Computed values

We ran DFT-LDA on Nb3S5Se (space group #156) (on the lattice of Re3S5Se) and found that its density of states within about 0.2 eV of the Fermi energy is 0.903 states/eV per atom. We ran r2SCAN meta-GGA on Al5CoNiTa (space group #25) and found that its average volume per atom is 13.8 Å3/atom. We ran r2SCAN meta-GGA on As6Cu4N12O (space group #217) (at 12 GPa) and found that its average volume per atom is 11.9 Å3/atom. When AsGaInSb (space group #123) is calculated with SCAN, the density of states within about 0.2 eV of the Fermi energy is 0.527 states/eV per atom and the mean carrier speed at the Fermi energy is 8.642 10⁵ m/s. We ran r2SCAN meta-GGA on As3In4N (space group #156) (+1% uniaxial strain along [0001]) and found that its density of states within about 0.2 eV of the Fermi energy is 0.081 states/eV per atom, its ΔE vs. the undeformed cell is 0.827 meV per atom and its tension-positive uniaxial stress is 1.085 GPa. When Cu2Rh7Sr3 (space group #166) (at 10 GPa) is calculated with BEEF-vdW, the density of states within about 0.4 eV of the Fermi energy is 1.062 states/eV per atom. We ran r²SCAN+D3(BJ) on Pd5SnTe2 (space group #139) (+2% biaxial strain in the (001) plane, other dimensions held) and found that its density of states within about 0.2 eV of the Fermi energy is 0.456 states/eV per atom, its ΔE vs. the undeformed cell is 6.914 meV per atom and its mean in-plane normal stress in the tension-positive convention is 2.349 GPa. When F3V (space group #221) (spins up-down-up-down) is calculated with DFT (PBEsol), the total magnetic moment per atom is 0.00 Bohr magnetons per atom. We ran HSE06 hybrid DFT on Cu2NbSn4Zr (space group #8) (at 4 GPa) and found that its density of states within about 0.4 eV of the Fermi energy is 0.241 states/eV per atom. We ran revTPSS on H4PtSr (space group #71) and found that its E_form is -0.44 eV atom⁻¹. When PbO2 (space group I41/amd) is calculated with r²SCAN+D3(BJ) (remark: doubtful: it includes the strain energy of another functional's geometry), the relative energy (rutile phase = 0) is 89.49 meV per atom. We ran HSE06 hybrid DFT on AuB4Mg (space group #191) and found that its E_form is 0.28 eV atom⁻¹.